First-principles data

When a surface Pt atom (bonded to 9 Pt, and to W of the adsorbate; 0.1 Å above the adsorbate-free surface's top heavy atom; Pt-Pt 2.71 to 2.93 Å, Pt-adsorbate W 2.65 Å; one of 2 alike) beside the adsorbed product of the step W(CO)5* → W(CO)4* + CO* (earlier: W(CO)6 dissociates at its bond to CO) on adsorbate-free Pt(111) (coverage 0.94 × 10¹⁴ cm⁻²) is calculated with PBEsol ΔSCF on r²SCAN+rVV10 geometries (remark: its lab check passed, but had no case like this; the program warned about the relaxation's electronic state; the product may have lower forms), the BE(Pt 4f7/2) relative to the Fermi edge with single-line experimental calibration is 71.27 eV and the Pt 4f7/2 core-level shift with respect to the substrate line is 0.21 eV.